DFT-r2SCAN gives Sr₃Pd₄Sb₄(101) (Immm, orthorhombic) a work function Φ of 2.52 eV.

DFT-r2SCAN predicts that HfTi₂(21-30) (P6/mmm, hexagonal) has a work function Φ of 3.98 eV.

RPBE gives Pd₅B(001) (P2₁/c, monoclinic) a work function Φ of 4.51 eV.

r2SCAN+D4 gives the (001) surface of TaS5 (P21/m) a work function Φ of 4.92 eV.

DFT-r2SCAN gives the (112) surface of CoIr (I41/amd) a work function Φ of 5.23 eV.

DFT-r2SCAN gives the (103) surface of YAgSb2 (P4/nmm) a work function Φ of 4.29 eV.

DFT-r2SCAN gives HfCuSi(001) (Pnma, orthorhombic) a work function Φ of 4.56 eV.

DFT-r2SCAN gives the (0001) surface of Y2Co3Si (R-3m) (no spin) a work function Φ of 2.55 eV.